| formula | symmetry | functional | remark | mixing enthalpy with respect to Pna21 ZnGeN2 and Pna21 ZnSiN2 [meV/atom] |
|---|---|---|---|---|
| ordered ZnSi0.75Ge0.25N2 | P1, no. 1 | PBE+D3(BJ) | doubtful: it includes the strain energy of another functional's geometry | 4.500 |